Simulation summary

Zn2SiO4 (#121) by DFT-PBEsol (remark: doubtful: two programs disagree under PBEsol) -> c-axis lattice thermal conductivity at 300 K 23.36 W/mK
COS (#160) by HSE06+D3 -> calculated min. direct gap 6.373 eV
AgZnAsO4 (#82), +0.75% biaxial strain in the (001) plane by DFT-PBEsol -> lowest zone-centre optic mode frequency (negative when imaginary) 46.01 cm^-1, orientationally averaged electronic relative permittivity εr,∞ 3.958, isotropically averaged refractive index n(λ → ∞) 1.990, birefringence Δn (ne − no) -0.097
SnSi3 (R3m), +1.6% biaxial strain in the (0001) plane by SevenNet-l3i5 (machine-learned potential) -> strain-induced change in total energy 4.609 meV per atom, average in-plane stress (tensile positive) 1.901 GPa
Y2ZrN3 (#164) by DFT-r2SCAN -> unit-cell parameter a 3.367 angstrom, lattice parameter c 8.319 angstrom, density 6.325 g/cc, ⟨dNN⟩ 2.358 angstrom, min. Y–1NN distance 2.401 angstrom, longest Y bond length in the first coordination shell 2.450 angstrom
SnPtSSe3 (#156) by rVV10 -> density of electronic states g(E) within roughly 0.2 eV on either side of the Fermi level 0.170 states/eV per atom
Y3Au2Ga (#123), +0.75% uniaxial strain along [100] by MACE-MPA-0 (machine-learned potential) -> lowest zone-centre optic mode frequency (negative when imaginary) 41.07 cm^-1
BaLaAgO4 (#107) by DFT-r2SCAN -> E_form -2.17 eV/atom
Cs2CdZn2O4 (C2/m) by DFT-PBEsol -> εs 14.2
ScCuSTe (#12) by N12 -> calculated band gap 0.00 eV
AuMnS2 (#166) by DFT (LDA) -> calculated band gap 0.00 eV
Ta2VCo2Cu (#12) by DFT-HSE06 -> calculated band gap 0.00 eV
PdCd2 (#164) by DFT-HSE06 -> calculated band gap 0.00 eV
Cu2InSnSb2 (#160), on the lattice of Au2InSnSb2 by HISS (remark: doubtful: it relaxed to a cell whose proportions differ from the given one's by over 8%) -> calculated band gap 0.00 eV
Sn3Pb2Si3 (#156), -0.5% biaxial strain in the (10-10) plane by PET-MAD-S 1.6+D3(BJ) (machine-learned potential) -> lowest zone-centre optic mode frequency (negative when imaginary) 31.30 cm^-1
CaCu2P2 (#139) by DFT-r2SCAN -> density of electronic states g(E) within roughly 0.2 eV on either side of the Fermi level 0.273 states/eV per atom